First-principles data

We ran PBEsol+D3(BJ) on the (010) surface of orthorhombic ordered Ge₀.₅Si₀.₅O₂ in Cmmm, #65 (9.2-Å-thick slab) and found that its ionization potential is 7.5 eV.

We ran DFT-PBE on the (11-20) surface of hexagonal Nb₃CN₂ in P-6m2, #187 (4.5-Å-thick slab) and found that its average nearest-neighbor distance is 2.105 Å, its slab thickness between the outermost nuclei is 2.815 Å and its smallest interatomic separation is 2.055 Å.

Measurements on PtBi2 (pyrite, Pa-3) find a density of 13.526 g/cm³ (298 K). We ran DFT-PBEsol on tetragonal platinum dibismuthide in I4/mmm, #139 and found that its a is 3.389 Å, its c is 12.72 Å, its calculated density is 13.94 g cm⁻³, its average nearest-neighbor distance is 2.956 Å and its smallest interatomic separation is 2.956 Å.

When the (001) surface of ZrGeO4 in I41/a (7.9 Å film) is calculated with HSE06@PBE, the theoretical energy gap is 5.8 eV.

When the neutral Ba vacancy (V_Ba) in rhombohedral BTO (35-atom supercell, elemental reference states) is calculated with MACE-MPA-0 (machine-learned potential), the E_f is 8.2 eV.

Measurements on KCl (Fm-3m) find a band gap of 8.68 eV (from Wannier series limit, n=1 and 2 lines, optical exciton series). We ran WC on rock-salt KCl in Fm-3m and found that its theoretical energy gap is 5.2 eV.

When orthorhombic Ti₄CN₃ in Cmmm, #65 is calculated with DFT-PBE, the density of states within about 0.4 eV of the Fermi energy is 0.375 states/eV per atom.

When the (001) surface of CdO in P42/mnm (3.6 Å film) is calculated with r2SCAN+rVV10, the ionization potential is 6.2 eV.